Calculated properties

According to LDA, ZrTiSi4 in Amm2 (remark: doubtful: it includes the strain energy of another functional's geometry) has a formation energy of -0.70 eV atom⁻¹.

According to MACE-MPA-0 (machine-learned potential), AgLiTa$_{2}$O$_{6}$ in R3 has a formation energy of -2.50 eV atom⁻¹.

According to r2SCAN, Hg2SeTe in P-4m2 has a formation energy of -0.21 eV atom⁻¹.

At the PBEsol level, VMnFe$_{4}$ in P6$_{3}$mc (remark: doubtful) shows a formation energy of -0.01 eV atom⁻¹.

According to optB88-vdW, V$_{4}$AlTe$_{8}$ in F$\bar{4}$3m (remark: doubtful: it includes the strain energy of another functional's geometry) has a formation energy of -0.38 eV atom⁻¹.

According to PBEsol, WSeO$_{6}$ in Pmm2 has a formation energy of -1.12 eV atom⁻¹.

At the PBEsol level, BaSrSnZrO$_{6}$ in Pmmm shows a formation energy of -2.84 eV atom⁻¹.

According to MACE-MPA-0+D3(BJ) (machine-learned potential), YAl2N3 in P3m1 has a formation energy of -1.29 eV atom⁻¹.